DFT results

| Compound | Method | Remark | Result |
|---|---|---|---|
| BeO (10-10)/ZnWO4 (010) | r²SCAN+rVV10 | - | work of separation 0.851 J/m²; shortest distance across 1.71 Å; interface dipole 0.714 eV |
| MgF2 (100)/BaSnO3 (100) | r²SCAN+rVV10 | - | work of separation 0.616 J/m²; shortest distance across 2.06 Å; interface dipole 1.36 eV |
| LaRhO3 (100)/BP (110) | r²SCAN+rVV10 | - | work of separation 3.27 J/m²; shortest distance across 1.42 Å; interface dipole -1.24 eV |
| RbF (100)/NaCl (100) | r²SCAN+rVV10 | - | work of separation 0.384 J/m²; shortest distance across 2.65 Å; interface dipole -1.82 eV |
| LaS (100)/YSe (100) | r²SCAN+rVV10 | - | work of separation 1.48 J/m²; shortest distance across 2.76 Å; contact potential -0.552 eV |
| Au (111)/Na2PtO2 (001) | r²SCAN+rVV10 | this method failed a lab check: work of separation | work of separation 0.823 J/m² |
| Cs2PtCl6 (110)/BaSnO3 (110) | r²SCAN+rVV10 | - | work of separation 0.306 J/m²; shortest distance across 2.68 Å; interface dipole -0.0332 eV |
| SiC (110) [F-43m]/Ca4As2O (001), lattice match 2 | r²SCAN+rVV10 | - | work of separation 1.00 J/m²; shortest distance across 2.54 Å; interface dipole 1.63 eV |
| Ni (111) on top of TaN (11−20) (ε-TaN structure) | r²SCAN+rVV10 | - | work of separation 2.95 J/m²; work of adhesion (at most twice the metal's surface energy) 2.95 J/m²; contact angle 78.7 degrees; spacing 1.85 Å |
| P63/mmc Ta2GaC(0001) on P42/mnm IrO2(100), fit 3 | r²SCAN+rVV10 | - | work of separation 5.68 J/m²; shortest distance across 1.91 Å; contact potential -1.19 eV |
| Al4C3 (0001)/LaYO3 (110) | r²SCAN+rVV10 | - | work of separation 1.28 J/m²; shortest distance across 1.83 Å; interface dipole 1.94 eV |
| ErMg (110)/Cu2ZnGeS4 (110), lattice match 2 | r²SCAN+rVV10 | this method failed a lab check: work of separation | work of separation 2.73 J/m² |
| NdCd (111)/Ru (0001) | r²SCAN+rVV10 | - | work of separation 3.10 J/m²; shortest distance across 2.48 Å; contact potential -2.61 eV |
| MgWO4 (010)/SnO2 (100) | r²SCAN+rVV10 | - | work of separation 0.599 J/m²; shortest distance across 2.06 Å; interface dipole -0.819 eV |
| cubic CdSe (110)/BeTe (100) | r²SCAN+rVV10 | - | work of separation 0.491 J/m²; shortest distance across 2.13 Å; interface dipole -0.350 eV |
| Ta (100)/SrMg2Bi2 (10-11), lattice match 3 | r²SCAN+rVV10 | this method failed a lab check: work of separation | work of separation 1.53 J/m² |